rubidium osmium oxide (RbOs<sub>2</sub>O<sub>6</sub>) [I4<sub>1</sub>/amd], bismuth incorporated on the osmium sublattice (BiOs), 1-in-8 replacement | PET-OMat-S (machine-learned potential) | ΔE<sub>sub</sub> 0.70 eV
Mo<sub>2</sub>SeTe<sub>3</sub> [P-6m2], chlorine incorporated on the selenium sublattice (ClSe), 1-in-6 replacement | PET-OMat-S (machine-learned potential) (remark: doubtful: it includes the strain energy of another functional's geometry) | ΔE<sub>sub</sub> 0.29 eV
GeSi5N8 [Pm], O substituting for N (site 5 of 8), 1 in 16 | MACE-MPA-0 (machine-learned potential) | ΔE<sub>sub</sub> -1.75 eV
aluminum scandium nitride (AlSc<sub>4</sub>N<sub>5</sub>) [I4/m], oxygen incorporated on the nitrogen sublattice (ON) (next to 2 Al and 4 Sc), 1-in-15 replacement | r2SCAN | ΔE<sub>sub</sub> -3.02 eV
K2CdSe2O6 [R-3m], Al substituting for Se, 1 in 8 | SevenNet-l3i5 (machine-learned potential) | ΔE<sub>sub</sub> -2.55 eV
Zn-Al compound ZnAl<sub>2</sub> [P-3m1], silicon incorporated on the aluminum sublattice (SiAl) (next to 12 Al), 1-in-16 replacement | PBE+D3 (remark: doubtful: it includes the strain energy of another functional's geometry) | ΔE<sub>sub</sub> 0.27 eV
BiSb<sub>3</sub>S<sub>2</sub>Te<sub>4</sub> [Cm], phosphorus incorporated on the sulfur sublattice (PS) (next to 3 Bi), 1-in-6 replacement | LDA (remark: doubtful: it includes the strain energy of another functional's geometry) | ΔE<sub>sub</sub> 1.55 eV
willemite-II silicon nitride, gallium incorporated on the silicon sublattice (GaSi), 1-in-12 replacement | PBEsol (remark: doubtful: it includes the strain energy of another functional's geometry) | ΔE<sub>sub</sub> 3.17 eV